First-principles data

| Formula | Symmetry | Case | Functional | Calculated band gap [eV] |
|---|---|---|---|---|
| Fe9Pt2Pd | P4/mmm | +4.5% biaxial strain in the (100) plane | PBE | 0.00 |
| In4Se3S | P3m1 | +0.75% biaxial strain in the (0001) plane | HSE06@PBE | 0.96 |
| titanium tin sulfide Ti3SnS8 | - | 2D sheet, on the lattice of Zr3SnS8 | r2SCAN | 0.18 |
| TiMo3CN3 | #156 | -0.8% biaxial strain in the (0001) plane | vdW-DF-cx | 0.00 |